Computed values

1. Ti2TaSiGe5 (space group C2): OFR2 (remark: doubtful: it includes the strain energy of another functional's geometry) mixing energy relative to Ti2TaGe6 and Ti2TaSi6 in the C222 structure 6.887 meV per atom